formula  space group  case  method  remark  result
baddeleyite-type HfO2  -  aluminum-on-hafnium substitution complexed with a fluorine-on-oxygen substitution  HSE06  the host may rearrange around Al_Hf–F_O(+2)  net spin moment (charge +2) 2 μB
AgPtF5  C2/c  (11-1) surface, ending in Ag over F, from the bulk band edges  r2SCAN  -  ionization potential 6.67 eV
tetragonal BeZn3Te4  I-42m, No. 121  tellurium self-interstitial  r2SCAN+rVV10 with HSE06 band edges  further charges may be stable  transition level above valence band (+1/0) 0.36 eV; transition level below conduction band (+1/0) 2.42 eV; transition level above valence band (0/-2) 2.30 eV; transition level below conduction band (0/-2) 0.48 eV
CaGeN2  I-42d  N vacancy, in equilibrium with the phases into which the crystal would decompose  r2SCAN with HSE06 band edges  The perfect crystal gains by a distortion that a defect or a carrier set off in another calculation, so it is probably unstable at 0 K, and these numbers are for the undistorted form  formation energy with Fermi level at valence band top (charge +3) -1.13 eV; formation energy with Fermi level at valence band top (charge +2) -0.72 eV; formation energy with Fermi level at valence band top (charge +1) -0.27 eV; formation energy with Fermi level at valence band top (charge 0) 2.04 eV; formation energy with Fermi level at valence band top (charge -1) 4.48 eV; formation energy with Fermi level at valence band top (charge -2) 8.64 eV